Ni₃Co₂Si₁₀ in No. 71; PBEsol; formation energy: -0.55 eV/atom
inverse perovskite PbCa₃O; MACE-MPA-0 (machine-learned potential); formation energy: -1.62 eV/atom
VSSe in No. 186; PBEsol (remark: doubtful: it includes the strain energy of another functional's geometry); formation energy: -0.87 eV/atom
Cu₂Ru₃ in No. 164; PBEsol (remark: doubtful: it includes the strain energy of another functional's geometry); formation energy: 0.88 eV/atom
Ge₈SSe₇ in No. 6; LDA; formation energy: -0.24 eV/atom
Cr2OSe in P-4m2, spins ferromagnetic; LDA; formation energy: -0.53 eV/atom
2H-WSe₂; PET-OMAD-S (machine-learned potential) (remark: doubtful: it includes the strain energy of another functional's geometry); formation energy: -0.58 eV/atom [measured: formation enthalpy -185.3 kJ/mol (298 K)]
SnC₁₁ in No. 187; LDA (remark: doubtful: it includes the strain energy of another functional's geometry); formation energy: 1.87 eV/atom
211 MAX phase AlNb₂C; PBE; formation energy: -0.58 eV/atom
HfSrC₄ in No. 12; RPBE (remark: doubtful: it includes the strain energy of another functional's geometry); formation energy: -0.03 eV/atom
W2BSi in P-6m2; revPBE; formation energy: -0.04 eV/atom
Th2Si in I4/mcm; PET-MAD-S 1.6 (machine-learned potential); formation energy: -0.56 eV/atom